Computed values

With PBEsol on HSE06 geometries, we obtain for a Sb dopant on a N site in beta-Si3N4 (charge -3, spin 1/2, on the N site with 3 Si at a mean 1.74 Å, about C1 symmetry, nucleus: Sb with 3 Si at 2.39 to 2.69 Å, part of the defect and with the most spin) (remark: this charge is never the stable one; the isotropic part lacks core polarization; in a test radical the isotropic part was over 25% off the all-electron value) an isotropic ¹²¹Sb hyperfine coupling a of -54.5 MHz and an axial ¹²¹Sb hyperfine coupling b (A∥ = a + 2b) of 244 MHz.